Computed values

Calculations on In2GaSb3 in Imm2 (-3% uniaxial strain along [010]) with DFT (r2SCAN) yield a unit cell dimension a of 4.540 Å, a lattice constant b of 13.20 Å, a cell parameter along the c axis of 6.514 Å, a ρ of 5.656 g cm⁻³, an average nearest-neighbor distance of 2.706 Å and a minimum distance from In to its nearest neighbors of 2.813 Å.